Computed values

I on Si's site in β-MoSi2 [P6222] was studied in HSE06 hybrid DFT (remark: this charge state isn't settled), where its distance from the I atom to its nearest neighbour, Mo (charge +3) equals 2.60 Å, its displacement of the I atom from the lattice site (charge +3) equals 0.01 Å, its distance from the I atom to its nearest neighbour, Mo (charge +2) equals 2.60 Å, its displacement of the I atom from the lattice site (charge +2) equals 0.02 Å, its distance from the I atom to its nearest neighbour, Mo (charge +1) equals 2.61 Å and its displacement of the I atom from the lattice site (charge +1) equals 0.03 Å.